Simulation summary

Calculations on Cl on O's site next to interstitial O in monoclinic ZrO2 [P21/c] (charge -2, spin 1/2, on the O site with 3 Zr at a mean 2.09 Å, about C1 symmetry) with DD-PBE0 on HSE06 geometries yield a total net spin on chlorine atoms of 0.01 electrons, a total net spin on oxygen atoms of 0.28 electrons and a total net spin on zirconium atoms of 0.71 electrons.